DFT results

When La3OSb2 (#62) is calculated with r²SCAN+rVV10, with independent particles, the film k at 193 nm is 2.06 and the film refractive index at 193 nm is 1.69.
When Ca3Ti2O7 (Cmc21) is calculated with r²SCAN with the gap of HSE06, with independent particles, the film k at 193 nm is 1.25 and the film refractive index at 193 nm is 1.87.
We ran r²SCAN, with independent particles on Hg2Ir2O7 (Fd-3m) and found that its film k at 193 nm is 1.10 and its film refractive index at 193 nm is 1.71.
We ran r²SCAN, with independent particles on Fe8Zn (#139) and found that its film k at 193 nm is 1.27, its film refractive index at 193 nm is 1.24 and its absorber thickness for OD = 3 at λ = 193 nm is 87 nm.